Simulation summary

One Xe atom in hydrogenated amorphous silicon, with 10% H (modelled as H12Si108) (at one cell's bottleneck, centred 1.38 Å from the nearest atom of the undisturbed glass, closest contact Xe to Si 2.67 Å, at the transition state) was studied in r2SCAN+rVV10 (remark: a learned potential made the glass; bonds of the glass change; what the saddle joins is unconfirmed; the barrier is only a lower bound for its path; another electronic state may be lower; a lower path may be missing), where its Bader topological charge of Xe equals -0.01 e, its largest single-atom displacement of the glass network equals 2.05 Å, its strain energy of the glass network equals 5.26 eV and its residual strain energy after gas removal equals 3.26 eV.